First-principles data

| formula | space group | system | functional | remark | result | experiment |
|---|---|---|---|---|---|---|
| Pb2HfSnO6 | P4/mmm | - | GGA-PBEsol | doubtful | directionally averaged hole effective mass (harmonic mean) 1.624 m0 | - |
| cubic lead titanate | - | - | MS2 | - | directionally averaged hole effective mass (harmonic mean) 0.412 m0 | - |
| tetragonal ordered Mg0.4Zn0.6O | I-4m2, No. 119 | -1.5% uniaxial strain parallel to [001] | DFT-LDA | - | directionally averaged hole effective mass (harmonic mean) 0.839 m0 | - |
| orthorhombic ZnCdTa2O7 | Imma, No. 74 | - | r²SCAN | - | directionally averaged hole effective mass (harmonic mean) 1.545 m0 | - |
| Ba2ZnN2 | I4/mmm | -3% biaxial strain in the (100) plane | r²SCAN | - | directionally averaged hole effective mass (harmonic mean) 0.727 m0 | - |
| rhombohedral Li2TaNbO6 | R3, No. 146 | applied [0001]–[1-100] shear of +2.4% | GGA-PBE | doubtful | directionally averaged hole effective mass (harmonic mean) 1.849 m0 | - |
| CuCo4AlSe8 | F-43m | -1.5% uniaxial strain along [111] | GGA-PBE | doubtful: the gap is so narrow that the bands may be inverted | directionally averaged hole effective mass (harmonic mean) 0.688 m0 | - |
| hexagonal SiP2O7 (silicon pyrophosphate) | P6_3/m, No. 176 | +2% (0001) biaxial strain, out-of-plane dimension fixed | DFT-LDA | doubtful | directionally averaged hole effective mass (harmonic mean) 1.753 m0 | - |
| cubic Al3BN4 | P-43m, No. 215 | biaxially strained by +1.2% in the (001) plane | r²SCAN | - | directionally averaged hole effective mass (harmonic mean) 0.835 m0; elastic strain energy 3.023 meV per atom; ⟨σ∥⟩ (tension positive) 4.385 GPa | - |
| B-niobium pentoxide | C2/c, No. 15 | -1% uniaxial strain parallel to [010] | GGA-PBEsol | - | directionally averaged hole effective mass (harmonic mean) 3.366 m0 | - |
| BaSrTi2O6 | P4/mmm | +3.6% biaxial strain in the (110) plane | GGA-PBEsol | - | directionally averaged hole effective mass (harmonic mean) 1.168 m0; elastic strain energy 30.86 meV per atom; ⟨σ∥⟩ (tension positive) 10.73 GPa | - |
| InGaO3 | P63/mmc | - | DFT-LDA | - | directionally averaged hole effective mass (harmonic mean) 1.571 m0 | - |
| monoclinic ordered Ge1.5Si1.5N4 | C2, No. 5 | biaxially strained by +3% in the (100) plane | GGA-PBEsol | doubtful | directionally averaged hole effective mass (harmonic mean) 1.346 m0 | - |
| monoclinic HgCd5Te6 | Cm, No. 8 | - | SCAN | - | directionally averaged hole effective mass (harmonic mean) 0.122 m0 | - |
| 2H-tungsten ditelluride | P6_3/mmc, No. 194 | - | optB86b-vdW | doubtful | directionally averaged hole effective mass (harmonic mean) 0.488 m0 | - |
| monoclinic SnGe4SeTe4 | Cm, No. 8 | biaxially strained by +2% in the (010) plane | r²SCAN | - | directionally averaged hole effective mass (harmonic mean) 0.216 m0; elastic strain energy 4.151 meV per atom; ⟨σ∥⟩ (tension positive) 1.214 GPa | - |
| orthorhombic Bi2Se3 (bismuth selenide) | Pnma, No. 62 | biaxially strained by -3% in the (010) plane | DFT-LDA | - | directionally averaged hole effective mass (harmonic mean) 0.341 m0; elastic strain energy 9.963 meV per atom; ⟨σ∥⟩ (tension positive) -2.064 GPa | unstrained Bi2Se3 (R-3m): hole mass 0.12 m_e |
| orthorhombic ordered Si0.25Ge0.75O2 | Immm, No. 71 | -3% (001) biaxial strain, out-of-plane dimension fixed | GGA-PBE | - | directionally averaged hole effective mass (harmonic mean) 1.299 m0; elastic strain energy 39.56 meV per atom; ⟨σ∥⟩ (tension positive) -23.79 GPa | - |
| monoclinic CaVAsO6 | Cm, No. 8 | biaxially strained by -0.5% in the (001) plane | GGA-PBEsol | doubtful | directionally averaged hole effective mass (harmonic mean) 5.932 m0 | - |
| monoclinic TaNbO5 | P2_1/m, No. 11 | +1.6% (001) biaxial strain, out-of-plane dimension fixed | GGA-PBEsol | - | directionally averaged hole effective mass (harmonic mean) 2.296 m0 | - |
| Ba2SrZr3O9 | Amm2 | - | vdW-DF-cx | doubtful | directionally averaged hole effective mass (harmonic mean) 1.244 m0 | - |
| orthorhombic Ti2N2O | Cmc2_1, No. 36 | -3% strain along [001], no Poisson relaxation | GGA-PBE | doubtful | directionally averaged hole effective mass (harmonic mean) 2.128 m0 | - |
| trigonal MgCdPI | P3m1, No. 156 | - | r²SCAN+D3(BJ) | doubtful | directionally averaged hole effective mass (harmonic mean) 0.186 m0 | - |
| rhombohedral ordered ZnS0.4Te0.6 | R3m, No. 160 | - | r²SCAN | - | directionally averaged hole effective mass (harmonic mean) 0.280 m0 | - |
| orthorhombic Pb2SrTi3O9 | Amm2, No. 38 | with the lattice vectors of Ba2SrTi3O9 | PBEsol+U | - | directionally averaged hole effective mass (harmonic mean) 0.748 m0 | - |
| orthorhombic Ga3Al2Sb2As3 | Imm2, No. 44 | - | GGA-PBE | - | directionally averaged hole effective mass (harmonic mean) 0.258 m0 | - |
| pyrochlore silver tantalate | - | biaxially strained by -1.2% in the (110) plane | GGA-PBE | doubtful | directionally averaged hole effective mass (harmonic mean) 1.101 m0 | - |
| rhombohedral In2PBr | R3m, No. 160 | - | PBE+D3(BJ) | - | directionally averaged hole effective mass (harmonic mean) 0.692 m0; Hill-averaged shear modulus GH 8.73 GPa; VRH-averaged elastic modulus E 23.08 GPa; stiffness matrix element C11 51.68 GPa; stiffness matrix element C12 21.79 GPa | - |
| CuAlI4 | - | 2D sheet, in-plane strain: -0.5%, biaxial | GLLB-SC | - | directionally averaged hole effective mass (harmonic mean) 0.673 m0 | - |
| orthorhombic Zn2NBr | Pnma, No. 62 | biaxially strained by -1.2% in the (100) plane | GGA-PBE | doubtful | directionally averaged hole effective mass (harmonic mean) 1.111 m0 | - |
| tetragonal ordered Sn0.5Si0.5O2 | P-42_1m, No. 113 | - | PBE+D3 | - | directionally averaged hole effective mass (harmonic mean) 1.628 m0 | - |
| tetragonal LuPO4 (lutetium phosphate) | I4_1/amd, No. 141 | with the lattice vectors of LuVO4 | GGA-PBEsol | doubtful | directionally averaged hole effective mass (harmonic mean) 2.886 m0 | - |